DFT results

| Compound | Case | Functional | Result |
|---|---|---|---|
| second transition state in the aqueous cleavage of the Ge-O bond of Ge(GeH3)(OH)2-OGeH3 (a cluster model of germanium's native oxide) by F⁻ | 3 further explicit waters, etchant at 1 mol/L, associative path; at this point: Ge-O breaks | B3LYP-D4/C-PCM | Ge–O distance to the leaving group 2.771 Å; abs(ν_imag) 70 1/cm |
| second transition state in the aqueous cleavage of the Ge-O bond of Ge(OH)3-OSiH3 (a cluster model of SiGe's oxide) by HF2⁻ | 2 further explicit waters, etchant at 1 mol/L, associative path; at this point: Ge-O breaks and H transfer | B3LYP-D4/C-PCM | Ge–O distance to the leaving group 2.392 Å; abs(ν_imag) 78 1/cm |
| the first transition state in the aqueous cleavage of the Ge-O bond of Ge(OH)F2-OSiH3 (a cluster model of SiGe's oxide) by HCl | 3 further explicit waters, etchant at 1 mol/L, its parts already together, associative path; at this point: Ge-Cl forms | B3LYP-D4/C-PCM | Ge–O distance to the leaving group 1.750 Å; abs(ν_imag) 30 1/cm; length of the partially formed Ge-Cl bond 3.522 Å; entering group–reaction centre–leaving group angle 81 ° |
| first intermediate in the aqueous cleavage of the Ge-O bond of GeF3-OSi(OH)3 (a cluster model of a silicate of Ge) by H3PO4 | 3 further explicit waters, etchant at 1 mol/L, associative path; at this point: adduct | B3LYP-D4/C-PCM | Ge–O distance to the leaving group 1.742 Å |
| the second transition state in the aqueous cleavage of the Ge-O bond of Ge(OH)3-OGe(OH)3 (a cluster model of GeO2) by water | 1 further explicit water, in pure water, associative path; at this point: Ge-O breaks and 2 H transfers | B3LYP-D4/C-PCM | Ge–O distance to the leaving group 1.932 Å; abs(ν_imag) 424 1/cm |
| the second intermediate in the aqueous cleavage of the Ge-O bond of GeF3-OSiH3 (a cluster model of SiGe's oxide) by acid hydrolysis with H3O⁺ | 3 further explicit waters, etchant at 1 mol/L, associative path; at this point: adduct | B3LYP-D4/C-PCM | Ge–O distance to the leaving group 1.842 Å |
| TS2 structure on the Ge–O cleavage pathway of Ge(OH)3-OGe(OH)3 (a molecular model of GeO2) reacting with H3PO4 in water | 2 further explicit waters, etchant at 1 mol/L, associative path; at this point: H transfer | B3LYP-D4/C-PCM | Ge–O distance to the leaving group 2.015 Å; abs(ν_imag) 542 1/cm |
| intermediate in the aqueous cleavage of the Ge-O bond of GeH3-OH by water | 3 further explicit waters, in pure water, associative path; at this point: adduct | B3LYP-D4/C-PCM | Ge–O distance to the leaving group 1.951 Å |
| the intermediate in the aqueous cleavage of the Ge-O bond of Ge(OH)3-OGe(OH)3 (a cluster model of GeO2) by H3PO4 | no further explicit waters, etchant at 1 mol/L, associative path; at this point: adduct | B3LYP-D4/C-PCM | Ge–O distance to the leaving group 2.114 Å |